DFT results

- monoclinic HfO₂(001) slab supported on non-crystalline SiO₂, Hf atom (bonded to 6 O at 1.95 to 2.33 Å; 2.2 Å from the defect's centre; 1.1 Å into the monoclinic HfO2 from the interface) at an O vacancy (charge +1; spin moment 1 μB; 0.8 Å into the monoclinic HfO2 from the interface) in a stack: PBEsol ΔSCF on HSE06 geometries (remark: atoms' shifts narrowly missed their lab check; one small model of the interface; the frozen core made Hf's shifts 21% too large in test molecules) Hf 4f binding-energy shift excluding final-state screening, referenced to the average inside monoclinic HfO₂ without the defect 0.26 eV